According to r²SCAN, K3MnGa2O6(OH)4 (space group P1) has a bulk modulus of 25 GPa.